Computed values

WOCl3 [P42/mnm] by r2SCAN+U+rVV10 (remark: has imaginary modes; without LO-TO splitting) -> highest-frequency Γ mode without LO–TO splitting 470 1/cm
Sc3GeSe2 [Immm] by r2SCAN (remark: without LO-TO splitting) -> highest-frequency Γ mode without LO–TO splitting 256 1/cm